DFT results

| Compound | System | Functional | Remark | s contribution to the local spin moment in the PAW sphere [electrons] | on-site p spin magnetisation within the PAW radius [electrons] | d spin density integrated over the atom's PAW sphere [electrons] |
|---|---|---|---|---|---|---|
| glassy InGaZnO4 | In atom (neighbours O at 2.01, 2.03, 2.12 and 2.12 Å; nearest metal In at 3.02 Å; 2.21 Å from the defect) at an O vacancy (charge +1; the missing O was bonded to 2 In and 1 Ga; nearest metals In at 2.1 Å, In at 2.2 Å, Ga at 3.0 Å, In at 3.2 Å and Ga at 3.5 Å) | LAK on r²SCAN geometries | a learned potential made the glass; it may ionize in a larger cell; this form is never the stable one in HSE06 | 0.013 | 0.008 | 0.006 |